low-density a-InGaZnO4 model with ρ = 5.24 g·cm⁻³, O atom (bonded to 3 In and 1 Zn at 2.01 to 2.29 Å), defect-free, melt-quenched sample 1 / r²SCAN (remark: such values missed their lab check; a learned potential made the glass) / NQCC C_Q for ¹⁷O: 2.05 MHz / ηQ: 0.47
the reaction Al(CH3)3* + MoOCl3* → Al(CH3)3Cl* + MoOCl2* on Mo(110) / RPBE//rev-vdW-DF2 (remark: this method puts whole depositions too far uphill; a pose with a barely broken bond is lower) / reaction energy at infinite separation of the adsorbed species: 0.14 eV
elemental silicon (Si), Hf_i center, charge +2, spin 1, about C3v symmetry, nucleus: Si with 4 Si at 2.33 to 2.44 Å and 1 Hf at 2.56 Å, 2.56 Å from the atom with the most spin / PBEsol on HSE06 geometries (remark: the ground state is unsure) / local spin population from Voronoi analysis: 0.066 electrons
amorphous SiO2 with 4.1×10¹⁴ OH/cm², reaction Ru(tmm)(CO)3 → Ru(tmm)(CO)2* + CO (Ru(tmm)(CO)3 = tricarbonyl(trimethylenemethane)ruthenium) at a full inhibitor layer of tris(dimethylamino)(methyl)silane (bound by SiMe(NMe2)3 + H* → SiC5H15N2* + C2H7N; 1.4 per nm²), 1.45 nm² slab cell, gas phase at 10 Pa / transition-state theory on rev-vdW-DF2//r²SCAN+rVV10 (remark: not checked against measurements; one patch of a glass that a learned potential made; the slab has a lower form; with estimated vibrations) / activation energy for reaction out of the adsorbed state from the Arrhenius equation at 250 °C: 1.96 eV / log k (base 10, k in s⁻¹) for the surface reaction from the adsorbed state at 250 °C: -7.0 / log10(k_rev/s⁻¹) at 250 °C: 12.3 / log10 of the reaction probability per impingement at T = 250 °C: -19.9
a free-standing (100) film of 8 cation layers cut from tetragonal (P42/nmc) HfO2, indexed on a 3.6 × 3.6 × 5.2 Å cell, with 3 × (O added as a peroxide) on each face per 37 Å² cell / r²SCAN+rVV10 (remark: not checked against measurements; only metastable; rough) / triplet–singlet energy difference (positive when the singlet is lower): 3.4 eV
Si2N2O in Cmc21, vacancy of N next to interstitial H, charge +1, spin 1/2, about C1 symmetry, nucleus: H with 1 Si at 1.55 Å, part of the defect, 2.35 Å from the atom with the most spin / PBEsol on HSE06 geometries (remark: this charge is never the stable one) / ¹H Fermi contact coupling: 108 MHz / ¹H dipolar hyperfine coupling T (A∥ = a_iso + 2T): 19.4 MHz / local spin population from Voronoi analysis: 0.203 electrons
nitrogen-substituted HfO2 in the antipolar orthorhombic Pbca structure (9.38% of anion sites substituted, compensating vacancies on 4.69% of oxygen sites), unstrained Hf32O55N6 supercell / PBEsol (remark: not checked against measurements) / energy relative to the polar o-phase (Pca2_1): -7.2 meV per formula unit
gas-phase ion-pair formation e⁻ + SiEt(OMe)3 → SiEt(OMe)2⁺ + OCH3⁻ + e⁻ / B2GP-PLYP-D3(BJ)//ωB97X-D3(BJ) (remark: not checked against measurements) / 0 K thermochemical limit for the reaction: 9.51 eV
amorphous indium gallium zinc oxide with an atomic ratio of In:Ga:Zn = 1:3:2, Ga atom (neighbours O at 1.83, 1.83, 1.92 and 2.02 Å; nearest metal Zn at 2.89 Å; 2.49 Å from the defect) at an O vacancy (charge +2; the missing O was bonded to 1 In and 3 Ga; nearest metals Ga at 2.2 Å, In at 2.3 Å, Ga at 2.5 Å, Ga at 2.6 Å and Ga at 3.0 Å) / r²SCAN (remark: not checked against measurements; a learned potential made the glass; without the cell's charged background, about 0.2 eV higher per unit of positive charge; with the core hole its sign may differ) / initial-state ΔBE(Ga 1s) vs. the Ga mean in the defect-free film: 0.65 eV / initial-state gallium 1s core-electron binding energy minus that of the same atom without the defect: 0.51 eV
SiH3(NMe2) adsorbed on Ru(0001), with a quarter layer of O in hcp hollows (2×2), non-dissociative adsorption, θ = 0.99 nm⁻² / rev-vdW-DF2 (remark: at best metastable, as a reacted form is lower in r2SCAN+rVV10) / shortest N-Ru bond length between adsorbate and surface: 2.42 angstrom
4H-carborundum, Cu_C center, 4H structure, k site of the C sublattice, charge state 0, 2S = 3, n_def = 1e20 cm⁻³, T = 300 K, BTE-RTA / HSE06 (partly with r²SCAN force constants) + T-matrix and Boltzmann transport (remark: the same calculation in r2SCAN missed its lab check; leaves out scattering by the defect's spin or reorientation; from a small supercell, whose images affect the defect strongly) / upper cutoff frequency for 50% of the cumulative phonon thermal conductivity: 2.5 THz / phonon mean free path at 50% cumulative thermal conductivity: 1500 nm
Al(111) clean surface, reaction MoOCl4 → MoOCl3* + Cl* (dissociative adsorption), periodic surface cell, 1.10 nm² / RPBE//r²SCAN+rVV10 (remark: r2SCAN+rVV10 missed its lab check on barriers; a lower path may exist; a structure isn't fully relaxed) / ΔE‡ measured from the infinitely separated reactants: -1.07 eV / Ea,rev: 0.68 eV
the gas-phase reaction Al(CH3CH(CH2)CH3)2(CH3) → Al(CH3CH(CH2)CH3)(CH3)2 + CH3CHCH2 / ωB97M-V//PBE0-D3(BJ) (remark: this method missed its lab check on main-group barriers) / activation enthalpy at 298 K (one step): 149.3 kJ/mol
O adatom on clean Ag(111), areal density of adsorbates: 0.87 nm⁻² / r²SCAN+rVV10 / shortest O-Ag bond length between adsorbate and surface: 2.12 angstrom
gas-phase oxidative addition WCp2 + H2 → WH2Cp2 / PBE0-D3(BJ)//ωB97X-D3(BJ) (remark: the same calculation in ωB97M-V missed its lab check on transition metals' reaction enthalpies; strong spin-orbit coupling is left out) / enthalpy change of the reaction at 298 K: -168.6 kJ/mol
gallium zinc oxide (amorphous, 1 Ga per 2 Zn), Ga atom (bonded to 4 O; 3.24 Å from the defect) at an O vacancy holding one H (charge -1; as H on metal; the missing O was bonded to 2 Ga and 1 Zn; nearest metals Zn at 1.6 Å, Ga at 1.8 Å, Zn at 3.0 Å, Ga at 3.2 Å and Zn at 3.3 Å) / r²SCAN (remark: such values missed their lab check; a learned potential made the glass; metals trap two of the electrons, and in HSE06 such forms are almost never as stable as charge +1) / ⁷¹Ga quadrupole coupling C_Q (eQV_zz/h): 23.5 MHz / ηQ: 0.14
gas-phase dissociative ionization e⁻ + BMeCl → BCl + CH3⁺ + 2 e⁻ / r²SCAN-D4//ωB97X-D3(BJ) (remark: not checked against measurements) / 0 K thermochemical limit for the reaction: 13.14 eV
tetragonal zirconium(IV) oxide, Cl_O center, atoms exchanged with reservoirs of the pure elements / r²SCAN with HSE06 band edges (remark: not checked against measurements) / midgap formation energy: 3.88 eV / thermodynamically stable charge state at EF = E_VBM + Eg/2: 1 e
dissociative electron attachment to gas-phase TiF2(OH)2 yielding F⁻ and TiF(OH)2 / ωB97M-V//ωB97X-D3(BJ) (remark: not checked against measurements) / 0 K thermochemical limit for the reaction: 2.27 eV
hydroxylated β-Ga2O3(010), with 5.8 terminal OH and 5.8 bridging OH per nm², band of the bend of OH bonded to Ga (mixed with the bend of OH bonded to two Ga; the 4th highest in wavenumber of 4 such; 2 modes per cell), 1.4 nm² cell / PBEsol (remark: such values missed their lab check in r2SCAN+rVV10) / intensity-weighted mean harmonic frequency: 733 cm^-1
gas-phase reaction CH3NHCN → CH3NCN + H / a collision-limit estimate on ωB97M(2)//PBE0-D3(BJ) with Lindemann falloff (remark: not checked against measurements) / log10 of the upper-bound rate coefficient in s⁻¹ (300 °C, 100 Pa N2 buffer gas): -18.6
decomposition of CH3NCH* to CH3N* + CH* on Si-terminated CoSi2(111) with an overlayer of 13.5 Si atoms nm⁻², cell cross-section 1.12 nm^2 / harmonic transition-state theory on RPBE//rev-vdW-DF2 (remark: the surface itself rearranges) / log10 of the forward rate constant in s⁻¹ at 200 °C: -0.2 / log10 of the forward rate constant in s⁻¹ at 300 °C: 2.1 / log10 of the forward rate constant in s⁻¹ at 400 °C: 3.7 / log10 kb (s⁻¹ per site, unit coverages) at 300 °C: -4.5
Cu on W's site in amorphous W36Si14N50, mean over sites / PBEsol on r²SCAN geometries (remark: not checked against measurements; a learned potential made the glass; only 1 site gave a value; sites were chosen for an easy hop of the host's atom) / energy gained on bringing a W vacancy from far away to a neighbouring site: 0.50 eV
reaction [Ge(OH)5]⁻ + C2H5NO2 ⇌ [Ge(C2H4NO2)(OH)4]⁻ + H2O in aqueous solution, ligand, in any protonation state: glycinate / ωB97M-V/C-PCM//B3LYP-D4 with no outer waters (remark: not checked against measurements, and ωB97M-V/SMD's mean absolute error on binding constants is 8.1 log units) / log_10 K (25 °C): 6.3